r2SCAN + Boltzmann transport gives Al-terminated CsCl-type NiAl(100) under a thin melt-quenched Ta layer (layer of 26 atoms per nm², mean of 2 samples, 131 Å² surface cell) (remark: this method missed its lab check on pure metals; a learned potential made the layer; so thin a layer can crystallize, which makes the result depend on the cell) a surface diffuseness 1 − p (0 = fully specular) of 0.759 and an excess resistivity × film thickness per surface, thick-film limit of 8.63 μΩ cm nm.
a collision-limit estimate on CCSD(T)//PBE0-D3(BJ) gives the gas-phase reaction Zr(CH2tBu)(NMe2)3 → Zr(NMe2)3 + CH2tBu (remark: not checked against measurements) a maximum possible log10 k∞ at 200 °C, k∞ in s⁻¹ of -12.4, a maximum possible log10 k∞ at 300 °C, k∞ in s⁻¹ of -6.7 and a maximum possible log10 k∞ at 400 °C, k∞ in s⁻¹ of -2.7.
HSE06 on r2SCAN geometries gives an In atom (bonded to 5 O; 3.89 Å from the defect) at an O vacancy holding one H (charge -1; as H on metal; the missing O was bonded to 1 In, 1 Ga and 1 Zn; nearest metals In at 1.6 Å, Ga at 1.7 Å, Zn at 2.5 Å, Zn at 2.7 Å and Ga at 3.7 Å) in amorphous InGaZnO4 (remark: such values missed their lab check, which had only other elements; a learned potential made the glass; metals trap two of the electrons, and in HSE06 such forms are almost never as stable as charge +1) a ¹¹⁵In NMR quadrupolar coupling parameter C_Q of -171 MHz.
LAK on r2SCAN geometries gives an In atom (bonded to 4 O and 1 H; to 6 O without the defect; 2.10 Å from the defect) at an O vacancy holding one H (charge +1; as H on metal; the missing O was bonded to 2 In and 1 Ga; nearest metals In at 2.1 Å, In at 2.4 Å, Zn at 2.6 Å, Ga at 2.7 Å and Zn at 3.1 Å) in amorphous In-Ga-Zn oxide (In:Ga:Zn = 2:1:1) (remark: such values missed their lab check, which had only other elements; a learned potential made the glass) a ¹¹⁵In NMR quadrupolar coupling parameter C_Q of -203 MHz.